DFT results

Task: estimate the HSE06+D3 result for C₆H₁₂N₂PdS₄ (space group P-1, No. 2).
Answer: calculated band gap 3.4 eV

Task: estimate the hybrid DFT (HSE06) result for Ti₈Si₂C₃N (space group Cm, No. 8) (+1.5% [001]/[010] shear strain).
Answer: calculated band gap 0.0 eV

Task: estimate the HSE03 result for Pt₅Al₃ (space group Pbam, No. 55).
Answer: calculated band gap 0.0 eV

Q: What does DFT (PBEsol) give for Sn3SeTe2 (space group P-3m1)?
A: The calculated band gap is 0.0 eV.

Task: estimate the RS-DDH result for PoSe2 (space group C2/m).
Answer: calculated band gap 0.8 eV

Task: estimate the DD-r2SCANH+SOC result for C₆H₆Se₄ (space group P2₁, No. 4) (at 2 gigapascals).
Answer: calculated band gap 1.8 eV

Q: What does hybrid DFT (HSE06) give for CsScCdF₆ (space group P312, No. 149)?
A: The calculated band gap is 7.3 eV.

Q: What does optB88-vdW give for BaClI (space group C2/m)?
A: The calculated band gap is 4.9 eV.

Task: estimate the HSEsol result for CaVSe₃ (space group Pnma, No. 62).
Answer: calculated band gap 0.0 eV

Task: estimate the CAM-B3LYP result for C10H14O4Ni (space group P-1).
Answer: calculated band gap 6.9 eV

Task: estimate the revTPSS result for ZrIr₂Au (space group P4/mmm, No. 123) (-1% uniaxial strain parallel to [001]).
Answer: calculated band gap 0.0 eV

Task: estimate the hybrid DFT (HSE06) result for Hf₃WO₈ (space group P-4m2, No. 115).
Answer: calculated band gap 0.0 eV

Task: estimate the DFT (PBEsol) result for Rb2SbSeCl5 (space group I4mm).
Answer: calculated band gap 0.0 eV

Task: estimate the GW (G0W0@r2SCAN) result for Mg3PbZn2S6 (space group P1).
Answer: calculated band gap 3.0 eV

Q: What does hybrid DFT (HSE06) give for Mg₂Pb₅S₅Se₂ (space group Cm, No. 8)?
A: The calculated band gap is 1.1 eV.

Task: estimate the DSH result for C2H8N4O3 (space group P21/c) (at 0.5 GPa).
Answer: calculated band gap 9.4 eV